First-principles data

Task: estimate the PET-OMAD-S (machine-learned potential) result for AlMo2W (space group P42/mmc, No. 131) (remark: without LO-TO splitting).
Answer: top zone-centre optical mode 350 1/cm